{"formula": "PbEu2SnTe4", "sg": "P4/mmm, #123", "xc": "HSE06 hybrid DFT", "computed bandgap [eV]": 0.89}
{"formula": "MgNi2Zn2", "sg": "P4/mbm", "xc": "r2SCAN meta-GGA", "3d-projected local density of states at the Fermi level per eV per nickel atom": 0.38, "3d-projected local density of states at the Fermi level per eV per zinc atom": 0.008}
{"formula": "LaNi2SnN", "sg": "Cmcm, #63", "xc": "r2SCAN meta-GGA", "ħω_p (intraband, unscreened) [eV]": 2.57, "minimum Drude plasma frequency over polarization directions [eV]": 1.85, "lowest-energy plasmon [eV]": 14.07, "plasmonic figure of merit −ε′/ε″ at 633 nm": 0.07, "solar absorptivity of the opaque material [%]": 48, "luminous transmittance T_lum for a 10 nm thin film [%]": 34}
{"formula": "YBiO3", "sg": "R-3, #148", "xc": "r2SCAN meta-GGA", "density-of-states mass of conduction electrons [m_0]": 0.92, "300 K effective density of conduction-band states NC [cm^-3]": 2.2e+19, "energy distance from the lowest conduction band to the next [eV]": 1.80, "mh* [m_0]": 2.8, "density of states effective mass of holes [m_0]": 4.1, "valence-band effective DOS at 300 K [cm^-3]": 2.1e+20}